Computed values

triclinic Cs2Al2O9As2 (space group P-1) / DFT (r2SCAN) / rms atomic displacement of cesium per Cartesian direction at 0 K: 0.050 Å / rms atomic displacement of aluminum per Cartesian direction at 0 K: 0.048 Å / rms atomic displacement of arsenic per Cartesian direction at 0 K: 0.040 Å / rms atomic displacement of oxygen per Cartesian direction at 0 K: 0.067 Å
spinel Rh2MgO4 (space group Fd-3m) / DFT (r2SCAN) / rms atomic displacement of magnesium per Cartesian direction at 0 K: 0.049 Å / rms atomic displacement of rhodium per Cartesian direction at 0 K: 0.029 Å / rms atomic displacement of oxygen per Cartesian direction at 0 K: 0.050 Å
rhombohedral WMg3O6 (space group R-3) / DFT (r2SCAN) / rms atomic displacement of magnesium per Cartesian direction at 0 K: 0.051 Å / rms atomic displacement of tungsten per Cartesian direction at 0 K: 0.028 Å / rms atomic displacement of oxygen per Cartesian direction at 0 K: 0.055 Å
Rb3AuSi4 (space group Pmmn) / DFT (r2SCAN) / rms atomic displacement of rubidium per Cartesian direction at 0 K: 0.060 Å / rms atomic displacement of gold per Cartesian direction at 0 K: 0.040 Å / rms atomic displacement of silicon per Cartesian direction at 0 K: 0.060 Å